{"compound": "Mo", "space_group": "Im-3m", "system": "(110) surface, 4.5 Å film", "method": "r2SCAN", "mean distance to the closest neighbouring atom [Å]": 2.546, "film thickness (nucleus to nucleus) [Å]": 2.001, "separation of the closest pair of atoms [Å]": 2.546}
{"compound": "(1 1 0) tetragonal NiZn surface", "system": "t_film = 5.7 Å", "method": "LDA", "work function φ [eV]": 4.34}
{"compound": "(11-20) hexagonal Na3I2Br surface", "space_group": "No. 187", "system": "t_film = 6.5 Å", "method": "HSE06", "ionization energy [eV]": 6.60}
{"compound": "(1 0 1) tetragonal Bi2O2Se surface", "space_group": "No. 139", "system": "t_film = 11.1 Å", "method": "PBEsol+D3", "remark": "doubtful: it includes the strain energy of another functional's geometry", "specific surface energy [J/m²]": 0.94}
{"compound": "(1 0 0) tetragonal GaIn2PAs2 surface", "space_group": "No. 119", "system": "t_film = 8.4 Å", "method": "rSCAN", "electron affinity [eV]": 4.09}
{"compound": "rhombohedral Sb", "space_group": "R-3m", "system": "(0001) surface, 7.4 Å film", "method": "LDA", "remark": "doubtful", "average DOS within approximately ±0.2 eV of the Fermi level [states/eV per atom]": 0.100}
{"compound": "triclinic CdZnNbVO7", "space_group": "No. 1", "method": "PBE", "speed of sound (shear waves, polycrystal) [km/s]": 2.474, "Debye temperature derived from elastic moduli [K]": 338.7}
{"compound": "(0 1 0) monoclinic HfO2 surface", "space_group": "No. 14", "system": "t_film = 10.3 Å", "method": "RPBE", "ionization energy [eV]": 3.28}
{"compound": "orthorhombic BaFe2Se3", "space_group": "No. 62", "method": "SevenNet-0 (machine-learned potential)", "remark": "not the ground state", "formation energy from the elements [eV atom⁻¹]": -0.86}
{"compound": "TiMoAl10", "space_group": "P312", "system": "Ge substituting for Al (site 4 of 5), 1 in 30", "method": "PBEsol", "cell length a [Å]": 4.910, "c-axis lattice parameter [Å]": 8.963, "average distance from the dopant site to its 12 nearest neighbors [Å]": 2.808, "relative change in mean atomic volume [%]": 0.014}
{"compound": "(0 0 1) CrB-type ZrNi surface", "system": "t_film = 6.0 Å", "method": "PBEsol", "mean distance to the closest neighbouring atom [Å]": 2.546, "film thickness (nucleus to nucleus) [Å]": 3.818, "separation of the closest pair of atoms [Å]": 2.530}
{"compound": "layered LiCoO2", "system": "substitutional chromium on the cobalt site, +2% biaxial strain in the (0001) plane, 1/13 doping", "method": "PBE", "remark": "doubtful", "ΔE_sub [eV]": -2.28}
{"compound": "orthorhombic MoO3", "system": "freestanding sheet, 1 ML", "lab value": "MoO3 (Pnma): electron affinity 6.4 eV", "method": "RPBE", "electron affinity [eV]": 6.66}
{"compound": "trigonal SnGe3", "space_group": "No. 156", "method": "PBEsol", "cell length a [Å]": 4.168, "c-axis lattice parameter [Å]": 13.67}
{"compound": "(11-20) rhombohedral AlInO3 surface", "space_group": "No. 161", "system": "t_film = 7.7 Å", "method": "r2SCAN", "specific surface energy [J/m²]": 1.49}
{"compound": "cubic Zn3CdTe4", "space_group": "No. 221", "method": "PBE", "remark": "doubtful: it includes the strain energy of another functional's geometry", "mixing energy relative to CdTe and ZnTe in the Fm-3m structure [meV per atom]": 24.61}
{"compound": "(0 0 1) monoclinic FeSiO3 surface", "space_group": "No. 15", "system": "t_film = 7.5 Å", "method": "PBE", "maximum local spin moment [Bohr magnetons]": 3.430}
{"compound": "w-BN", "system": "substitutional aluminum on the boron site, 1 of 24 replaced", "method": "PBE", "ΔE_sub [eV]": 2.23}
{"compound": "monoclinic NbSnS3Se", "space_group": "No. 8", "system": "substitutional nitrogen on the sulfur site (site 5 of 6), 1 of 18 replaced", "method": "r²SCAN+D3(BJ)", "cell length a [Å]": 13.42, "b lattice parameter [Å]": 3.581, "c-axis lattice parameter [Å]": 12.98, "d_avg (doped site to nearest atom) [Å]": 1.834, "relative change in mean atomic volume [%]": -1.633}
{"compound": "trigonal Al2InGa9Se3S9", "space_group": "No. 157", "method": "r²SCANh", "remark": "doubtful: it includes the strain energy of another functional's geometry", "mixing energy relative to InGa3SeS3 and AlGa3SeS3 in the P3m1 structure [meV per atom]": -7.986}
{"compound": "TaSi2", "system": "slab model of the (001) surface, t ≈ 8 Å, outermost Si atoms replaced with Al", "method": "rVV10", "average DOS within approximately ±0.2 eV of the Fermi level [states/eV per atom]": 0.317}
{"compound": "(0 0 1) B32 NaTl surface", "system": "t_film = 11.2 Å", "method": "AM05", "remark": "doubtful", "average DOS within approximately ±0.2 eV of the Fermi level [states/eV per atom]": 0.424}
{"compound": "monoclinic H6AlO4Cl", "space_group": "No. 15", "system": "substitutional iodine on the chlorine site, 1 of 4 replaced", "method": "PBEsol", "cell length a [Å]": 8.893, "b lattice parameter [Å]": 13.06, "c-axis lattice parameter [Å]": 5.156, "average distance from the dopant site to its 6 nearest neighbors [Å]": 2.358, "relative change in mean atomic volume [%]": 4.670}
{"compound": "AlCl3", "space_group": "C2/m", "system": "sheet, 1 layer", "method": "rSCAN", "calculated minimum vertical band gap [eV]": 6.265}
{"compound": "(11-20) rhombohedral Al4BiAs2Sb surface", "space_group": "No. 160", "system": "t_film = 4.3 Å", "method": "PBE+D3", "calculated minimum vertical band gap [eV]": 1.817}
{"compound": "(10-10) hexagonal WCu5 surface", "space_group": "No. 182", "system": "t_film = 11.6 Å", "method": "PBE", "remark": "doubtful: it includes the strain energy of another functional's geometry", "specific surface energy [J/m²]": 2.02}
{"compound": "trigonal WMoSe2S2", "space_group": "No. 156", "method": "PBE+D3(BJ)", "density ρ [g/cm3]": 7.512, "mean distance to the closest neighbouring atom [Å]": 2.448, "cell length a [Å]": 3.214, "c-axis lattice parameter [Å]": 12.40, "mean Se–neighbor distance (3 nearest neighbors) [Å]": 2.529, "mean S–neighbor distance (3 nearest neighbors) [Å]": 2.408}
{"compound": "(0 1 0) monoclinic Ga3AlP2As2 surface", "space_group": "No. 8", "system": "t_film = 5.9 Å", "method": "PBEsol", "specific surface energy [J/m²]": 0.84}
{"compound": "monoclinic MoWSe4", "space_group": "No. 12", "system": "freestanding sheet, 1 ML", "method": "PBE", "ionization energy [eV]": 5.18}
{"compound": "orthorhombic Lu3Pt3In2Sn", "space_group": "No. 38", "method": "PET-OMAD-S (machine-learned potential)", "bulk modulus B [GPa]": 111}
{"compound": "tetragonal La2H5", "space_group": "No. 141", "system": "neutral hydrogen monovacancy (12-fold site), 28 atoms per supercell", "method": "PBEsol", "average outward displacement of the defect's nearest neighbors [Å]": -0.202, "maximum host-atom displacement [Å]": 2.324}
{"compound": "YScInN3", "space_group": "Imm2", "system": "(010) surface, 4.7 Å film", "method": "MACE-MPA-0+D3(BJ) (machine-learned potential)", "specific surface energy [J/m²]": 1.32}